First-principles data

pristine iridium (111) substrate, surface Ir atom (bonded to H and 9 Ir; 0.1 Å above the adsorbate-free surface's top heavy atom) beside the adsorbed product of the step N2H4 → NHNH2* + H* (N2H4 dissociates at a bond to H), coverage 0.98 per nm² by PBEsol ΔSCF on r²SCAN+rVV10 geometries (remark: the product may have lower forms) => core-level Ir 4f7/2 binding energy (from the Fermi level, calibrated to one measured line) 60.53 eV, core-level Ir 4f7/2 binding-energy shift (relative to the substrate's own line) -0.28 eV